Simulation summary

1. SrYScTe4 (P2/m, no. 10), (111)-oriented surface: the study of adsorption in HSE06+D4 (starting from r2SCAN's structures) ΔE_ads(CO) at the HSE06-D4 level -0.78 eV